antimonselite (antimony selenide), Cl_Se, substitutional on Wyckoff letter c (multiplicity 4), antimony coordination number 3, mean neighbour distance 2.76 Å by HSE -> minimum Cl–Sb interatomic distance in charge state +1 2.73 Å, Cl displacement from the ideal lattice site, charge state +1 0.17 Å, minimum Cl–Sb interatomic distance in charge state -1 2.61 Å, Cl displacement from the ideal lattice site, charge state -1 0.18 Å